Simulation summary

When Fe_Ga at the Ga core of the 30° Shockley partial dislocation in GaAs (F-43m) (Burgers vector 1/6⟨112⟩, line along ⟨110⟩, glide plane (111), core structure: glide set, with its core atoms paired along the line, one defect per 16.0 Å of line) is calculated with HSE06 on r²SCAN geometries (remark: the same calculation in r2SCAN missed its lab check in Si), the binding energy to the dislocation in charge state 0 (positive = attractive) is 0.18 eV.

We ran B3LYP-D4/C-PCM on the SiGe model cluster Si(GeH3)(OH)2-GeH3 at the second intermediate of its silicon–germanium bond cleavage by HF in aqueous medium (3 further explicit waters, etchant at 1 mol/L, associative path; at this point: with the bond broken and a new group on the center) and found that its internuclear distance of the scissile Si–Ge bond to the leaving group is 4.421 angstrom, its new Si–F bond length is 1.625 angstrom and its angle of the new bond relative to the bond to the leaving group is 138 °.

When the gas-phase dissociation TiCp(OMe)2 → Ti(OMe)2 + Cp is calculated with ωB97M-V//ωB97X-D3(BJ) (remark: not checked against measurements), the energy required to break the bond at T = 0 K is 4.02 eV.

We ran ωB97M-V//ωB97X-D3(BJ) on gaseous SbMe2(NHMe) (name: dimethyl(methylamido)antimony) (remark: not checked against measurements; the ion is at best metastable) and found that its AEA is -0.71 eV and its vertical detachment energy (VDE) of the anion is 0.58 eV.

When gaseous SiH2(NsBu2) (name: (di-sec-butylamido)dihydridosilicon) is calculated with B2GP-PLYP-D3(BJ)//ωB97X-D3(BJ) (remark: not checked against measurements), the vertical ionisation energy (VIE) is 6.57 eV, the adiabatic ionization energy (AIE) is 5.86 eV, the VEA is 0.24 eV, the AEA is 1.04 eV and the vertical detachment energy (VDE) of the anion is 1.82 eV.

We ran r²SCAN on the 24 Ga atoms in amorphous InGaZnO4 (defect-free, quenched sample 6) (remark: not checked against measurements; a learned potential made the glass) and found that its mean initial-state 1s binding energy of the 10 Ga atoms bound to 4 O minus that of all Ga atoms is -0.02 eV and its mean initial-state 1s binding energy of the 12 Ga atoms bound to 5 O minus that of all Ga atoms is 0.00 eV.

When gaseous RuCl2(CO)2 (name: dicarbonyldichlororuthenium) is calculated with ωB97M-V//ωB97X-D3(BJ) (remark: not checked against measurements), the vertical ionisation energy (VIE) is 9.68 eV, the VEA is 2.08 eV, the AEA is 3.25 eV and the vertical detachment energy (VDE) of the anion is 4.56 eV.

We ran r²SCAN (VASP) on In_Al at the (111) intrinsic stacking fault in AlN (F-43m) (in the q = 0 charge state) (remark: not checked against measurements) and found that its ΔE_seg (site adjacent to the fault plane, nearest position, negative = segregation favored) is 0.152 eV, its ΔE_seg (most favorable site near the fault, negative = segregation favored) is -0.001 eV and its change in the fault energy per 1% of sites (of the Al sites, estimated for a dilute random solution) is 3.0 mJ/m².

When wurtzite-structure ZnO containing 8.33 at.% lithium and 8.33 at.% aluminum relative to total cations (unstressed single-domain crystal, disorder represented by a single Zn40Li4Al4O48 quasirandom cell) is calculated with r²SCAN (remark: not checked against measurements), the elastic constant C11 is 197 GPa, the elastic constant C12 is 114 GPa, the elastic constant C13 is 97 GPa, the elastic constant C33 is 192 GPa and the elastic constant C44 is 39 GPa.

We ran r²SCAN+rVV10//rev-vdW-DF2 on Ru(0001) with adsorbed CH3CH2CHCH2 (remark: the same calculation in rev-vdW-DF2 missed its lab check on binding energies) and found that its adsorption Gibbs free energy ΔG_ads(T, p) at T = 200 °C and p = 10 Pa, harmonic approximation is -0.65 eV, its adsorption Gibbs free energy ΔG_ads(T, p) at T = 300 °C and p = 10 Pa, harmonic approximation is -0.37 eV and its adsorption Gibbs free energy ΔG_ads(T, p) at T = 400 °C and p = 10 Pa, harmonic approximation is -0.09 eV.

We ran transition-state theory on rev-vdW-DF2//r²SCAN+rVV10 on bis(cyclopentadienyl)ruthenium adsorbed on a full inhibitor layer of 3-hexyne (bound by hexyne → C6H9* + ½ H2; 2.8 per nm²) on bare TiN(100) (1.78 nm² cell, gas at 10 Pa) (remark: not checked against measurements; its electronic state is in doubt; with estimated vibrations) and found that its common logarithm of the fraction of sites occupied by the intact molecule at equilibrium at 250 °C, disregarding reactions is -7.9.

We ran ωB97M-V//ωB97X-D3(BJ) on the gas-phase ion-pair formation e⁻ + Si(O)MeF → Si(O)Me⁺ + F⁻ + e⁻ (remark: not checked against measurements) and found that its thermochemical onset at 0 K is 11.19 eV.

When one Pd atom on a substrate-free 1T-ZrS2 single layer with an isolated S vacancy in the upper atomic plane of S is calculated with HSE06+rVV10 on r²SCAN+rVV10 geometries (remark: not checked against measurements), the energy barrier for penetration through the sheet from above, measured from the landing site is 1.99 eV and the permeation barrier through the sheet from the lower side, relative to the adsorption site where the atom lands is 1.27 eV.

When the gas-phase reaction CH3C(O)OH + cyclo[CH2SiH2CH2SiH2] → CH3SiH2CH2SiH2OC(CH3)O (second reactant: a molecular model of a carbosilane ring of two Si; surface modeled: a low-k organosilicate) is calculated with transition-state theory with Eckart tunneling on PW6B95-D3(BJ)//ωB97X-D3(BJ) (remark: not checked against measurements), the log10 k_HPL at 100 °C (k in cm³/molecule/s) is -28.7, the log10 k_HPL at 200 °C (k in cm³/molecule/s) is -26.0, the log10 k_HPL at 300 °C (k in cm³/molecule/s) is -24.1 and the log10 k_HPL at 400 °C (k in cm³/molecule/s) is -22.7.

We ran HSE06-D3(BJ)//r²SCAN+rVV10 on the reaction Hf* + 4 F* + SiBr4(g) → Hf vacancy + HfF3Br(g) + SiFBr3(g) at a top Hf atom (originally bonded to already come out onto the surface, 6.3 Å from its site, and has 6 F) on HfO2(-111) (monoclinic, fluorinated surface, 18.3 F/nm²) (reconstructed surface, 1.31 nm² cell) (remark: r2SCAN+rVV10 missed its lab check on which materials etch; the surface has many rebuilt forms, and lower ones may exist; the surface is metastable, as it has a lower form) and found that its overall ΔE per removed atom is 2.34 eV.

When the reaction Si-H* + HfCpCl3 → Si-HfCl3* + CpH (HfCpCl3 = trichloro(cyclopentadienyl)hafnium) on Si(100)-(2×1), with one H on each dimer atom (1.18 nm² cell, gas at 10 Pa) is calculated with transition-state theory on optB88-vdW//r²SCAN+rVV10 (remark: r2SCAN+rVV10 missed its lab check on sticking probabilities; the saddle may be that of another motion; with estimated vibrations), the log10 of the forward rate constant from the adsorbed state (s⁻¹) at 250 °C is -7.0.